DFT results

Within r2SCAN, a regular C-C bond with added 2 H near the interface of SiO2 on the polar faces of 4H-SiC (model 4) (1.1 Å into the 4H-SiC from interface 1, the Si face, (0001), of 4H-SiC against SiO2) (remark: one site in one model; shallow levels aren't counted; the defect moves or rebonds away from this site) is found to have a stable charge across the gap of 4H-SiC of 0.00 e.